DFT results

Q: What does r2SCAN+rVV10 give for centrosymmetric orthorhombic HfO$_2$ (Pbcn) (film constrained in plane to the (001) net of the polar phase, biaxially strained by 0%, in its own energetically favored orientation) (remark: not checked against measurements)?
A: The energy relative to the polar Pca21 film is 83.0 meV per formula unit.